Computed values

DFT-HSE06 predicts that GeS2 (I-42d) (+1.2% uniaxial strain along [110]) has a computed band gap of 3.85 eV. As measured, unstrained GeS2 (phase not stated) has a band gap of 3.4 eV.
HISS+SOC gives Ga5BAs6 (Pmm2) a computed band gap of 1.61 eV.
DFT-HSE06 predicts that ordered Ga0.4Al0.6P0.6As0.4 (R3m) (-0.5% biaxial strain in the (0001) plane) has a computed band gap of 1.87 eV.
HSE12s gives Pt6VTa (Cmmm) (+2.4% biaxial strain in the (001) plane, other dimensions held) a computed band gap of 0.00 eV.